First-principles data

When Sn$_{4}$AlMg$_{3}$ in Pmmm is calculated with BEEF-vdW, the enthalpy of formation is 0.00 eV atom⁻¹.
When TaBaP$_{2}$ in R-3m is calculated with rev-vdW-DF2 (remark: doubtful: it includes the strain energy of another functional's geometry), the enthalpy of formation is -0.82 eV atom⁻¹.